First-principles data

When cubic CoAl in P2₁3, #198 is calculated with PET-OMat-S (machine-learned potential), the bulk modulus K is 158 GPa. Experimentally, CoAl (CsCl type, Pm-3m) has a bulk modulus of 162 GPa. We ran PET-OMat-S (machine-learned potential) on tetragonal CoNi₂Cu in P4/mmm, #123 and found that its bulk modulus K is 181 GPa. When tetragonal MgIr₈ in I4/mmm, #139 is calculated with SevenNet-0 (machine-learned potential), the bulk modulus K is 217 GPa. When trigonal Ti₂TaMo₃ in P3m1, #156 is calculated with SevenNet-l3i5 (machine-learned potential), the bulk modulus K is 192 GPa. We ran Stillinger-Weber (force field) on Hg2Zn2S3Se in Cm and found that its bulk modulus K is 72 GPa. We ran PET-OMat-S (machine-learned potential) on monoclinic InGaS₂ in C2/c, #15 and found that its bulk modulus K is 15 GPa. We ran HSE06 on SrAuZn2Sn in I4mm and found that its bulk modulus K is 60 GPa. We ran PBEsol on tetragonal Ba₂Y₂Bi₂S in I4/mmm, #139 and found that its bulk modulus K is 44 GPa.